0.5 ML O(3-fold hollow)/Mo(110)-(2×1), C atom (bonded to 2 H and 2 C; one of 2 alike) of intact adsorbed BuOH, surface coverage 0.89 nm⁻²
functional: r²SCAN on r²SCAN+rVV10 geometries
remark: the hole is probably overscreened in this small cell
final-state Bader charge of C, including the core-hole charge: -1.08 e
adsorbate Bader electron gain in the core-hole state (overstates charge transfer): 0.20